Calculated properties

## Ba2LaRuO6 [R-3], neutral Co interstitial, 30-atom cell, from the pure elements
r2SCAN results
remark: not the ground state; doubtful
formation energy E$_{f}$: 2.45 eV

## LaRh$_{6}$Se$_{8}$ [R$\bar{3}$, No. 148], neutral $\mathrm{C_{i}}$ center, vs. pure elements, 30 atoms/cell
r²SCAN-L results
remark: doubtful: it includes the strain energy of another functional's geometry
formation energy E$_{f}$: 2.43 eV

## V$_{6}$PtIn [Pm$\bar{3}$, No. 200], $\mathrm{Pd_{Pt}}$ center, on 1 of 4 sublattice sites
PBEsol results
electronic density of states near the Fermi level (within about 0.4 eV): 1.267 states/eV per atom

## TlCdAsBr$_{6}$ [P312, No. 149]
r²SCAN-L results
remark: doubtful: it includes the strain energy of another functional's geometry
formation energy per atom: -0.86 eV/atom

## ordered Sr$_{0.5}$Ca$_{0.5}$TiO$_{3}$ [I$\bar{4}$2m, No. 121]
rigid-ion Morse (force field) results
mean atomic volume: 11.7 Å^3/atom

## Hf$_{4}$CoBi$_{2}$ [C2/c, No. 15], $\mathrm{Ru_{Co}}$ center, on 1 of 4 sublattice sites
r²SCAN+rVV10 results
electronic density of states near the Fermi level (within about 0.4 eV): 0.674 states/eV per atom

## Rh$_{2}$AgSn$_{2}$ [P4/mbm, No. 127], (100) facet, t$_{film}$ = 11.3 Å
BEEF-vdW results
electronic density of states near the Fermi level (within about 0.2 eV): 0.563 states/eV per atom

## CaPtSi [P2$_{1}$3, No. 198]
r2SCAN results
electronic density of states near the Fermi level (within about 0.4 eV): 0.246 states/eV per atom

## AuTlBr$_{4}$ [C2/m, No. 12], freestanding sheet, 1L nanosheet
r²SCAN+rVV10 results
electron affinity (EA): 5.63 eV

## LaYAsSb [R3m, No. 160]
vdW-DF-cx results
remark: doubtful: it includes the strain energy of another functional's geometry
formation energy per atom: -1.39 eV/atom

## Hf2ZrCo3 [P4/mmm], (110) surface, 8.8 Å film
rVV10 results
remark: doubtful
largest local magnetic moment (spin contribution): 0.387 μB

## auricupride (AuCu$_{3}$)
HSE06 results
electronic density of states near the Fermi level (within about 0.2 eV): 0.209 states/eV per atom
Fermi velocity averaged over the Fermi surface: 10.84 10⁵ m/s